Calculated properties

Task: estimate the AM05 result for Ag2Sn3GeTe6 in C2/m, monoclinic.
Answer: density of states within about 0.4 eV of the Fermi energy 0.357 states/eV per atom

Q: What does DFT (PBEsol) give for MoGa2 in P6222 (+1.5% biaxial strain in the (0001) plane)?
A: The density of states within about 0.4 eV of the Fermi energy is 0.451 states/eV per atom, the E(ε) − E(0) is 7.638 meV per atom and the average in-plane stress (tensile positive) is 4.643 GPa.

Q: What does DFT (r2SCAN) give for Sr2Ni2SnSi3 in Cm (+0.75% uniaxial strain along [100])?
A: The density of states within about 0.4 eV of the Fermi energy is 0.422 states/eV per atom, the E(ε) − E(0) is 0.351 meV per atom and the axial stress under uniaxial loading (tensile positive) is 0.730 GPa.

Q: What does HSEsol give for Mn3Co2PtNi2 in Fmm2, orthorhombic (remark: doubtful: the run may have ended in a false, metastable or unconverged electronic or spin state)?
A: The density of states within about 0.4 eV of the Fermi energy is 0.328 states/eV per atom, the degree of spin polarisation around EF is -6.91 % and the maximum spin magnetic moment on a single atom is 3.989 μB.